Computed values

With PBEsol on rescaled r2SCAN geometries, we obtain for a single O atom inserted into amorphous Ta₄N (in one cell, at the most stable site, with nearby atoms Ta 2.10, Ta 2.11, Ta 2.15, Ta 2.25, Ta 2.60 Å away, without zero-point energy) (remark: not checked against measurements; a learned potential made the glass) a solution energy at the most stable site (per atom, from triplet O2 gas) of -4.11 eV.